Calculated properties

Calculations on Zr2Ag2Zn15 (R-3m) with r2SCAN yield an E_f of -0.18 eV atom⁻¹.

Calculations on ordered inverse spinel Mg₂MnO₄ with r²SCAN+U yield an E_f of -2.60 eV atom⁻¹.

Calculations on GdAt₂Br (C2/m) with r²SCAN+rVV10 yield an E_f of -1.56 eV atom⁻¹.

Calculations on In₂ZrF₆ (P3̄m1) with r²SCAN+rVV10 yield an E_f of -3.05 eV atom⁻¹.

Calculations on BaPb₄Cl₁₀ (R3̄m) with r²SCAN+rVV10 yield an E_f of -1.74 eV atom⁻¹.

Calculations on Cs2TlAlF6 (Fm-3m) with r2SCAN yield an E_f of -3.21 eV atom⁻¹.

With r2SCAN, we obtain for Ba2CrN3 (Cmce) an E_f of -1.00 eV atom⁻¹.

With r2SCAN, we obtain for Ru₆Al₅As (Immm) an E_f of -0.66 eV atom⁻¹.